Q: What does optB88-vdW give for substitutional Y on the Sc site (Y$_\text{Sc}$) in BaScTe$_3$ in #2 (substituted fraction x = 1/6) (remark: doubtful: it includes the strain energy of another functional's geometry)?
A: The substitution energy E$_{sub}$ is -0.6 eV.

Q: What does BEEF-vdW give for substitutional In on the Al site (In$_\text{Al}$) in MoCuAl$_4$ in #139 (substituted fraction x = 1/16) (remark: doubtful: it includes the strain energy of another functional's geometry)?
A: The substitution energy E$_{sub}$ is 0.6 eV.

Q: What does DFT-HSE06 give for Si substituting for Al in V7Al in R-3m (1 in 4) (remark: doubtful: it includes the strain energy of another functional's geometry)?
A: The substitution energy E$_{sub}$ is -1.0 eV.

Q: What does DFT (LDA) give for substitutional W on the Ga site (W$_\text{Ga}$) in zinc-blende gallium antimonide (substituted fraction x = 1/16) (remark: doubtful: it includes the strain energy of another functional's geometry)?
A: The substitution energy E$_{sub}$ is 4.1 eV.

Q: What does DFT-r2SCAN give for substitutional Na on the Ca site (Na$_\text{Ca}$) in CaB$_2$C$_2$ in #140 (substituted fraction x = 1/8)?
A: The substitution energy E$_{sub}$ is 2.9 eV.

Q: What does MACE-MPA-0 (machine-learned potential) give for substitutional Cl on the C site (Cl$_\text{C}$) in Ti$_2$W$_4$CN$_5$ in #156 (substituted fraction x = 1/4)?
A: The substitution energy E$_{sub}$ is 2.4 eV.

Q: What does DFT (LDA) give for S substituting for As (site 2 of 3) in Ga7P4As3 in Cm (1 in 9) (remark: doubtful: it includes the strain energy of another functional's geometry)?
A: The substitution energy E$_{sub}$ is 0.1 eV.

Q: What does DFT-HSE06 give for In substituting for Ti in AlB2-type TiB2 in P6/mmm (1 in 8)?
A: The substitution energy E$_{sub}$ is 7.2 eV.

Q: What does r2SCAN+D3(BJ) give for Cl substituting for Te in Mo2Se3Te in P-6m2 (1 in 6)?
A: The substitution energy E$_{sub}$ is -0.3 eV.

Task: estimate the MACE-MPA-0 (machine-learned potential) result for substitutional Pd on the Mn site (Pd$_\text{Mn}$) in MnGa$_4$ in #166 (substituted fraction x = 1/6).
Answer: substitution energy E$_{sub}$ 0.4 eV

Task: estimate the rev-vdW-DF2 result for substitutional N on the C site (N$_\text{C}$) (next to 6 Zr) in ordered Hf$_{0.25}$Zr$_{0.75}$C in #166 (substituted fraction x = 1/16) (remark: doubtful: it includes the strain energy of another functional's geometry).
Answer: substitution energy E$_{sub}$ -2.5 eV

Task: estimate the MACE-MPA-0 (machine-learned potential) result for O substituting for N (site 1 of 4) in ScIn7N8 in C2/m (1 in 16).
Answer: substitution energy E$_{sub}$ -3.1 eV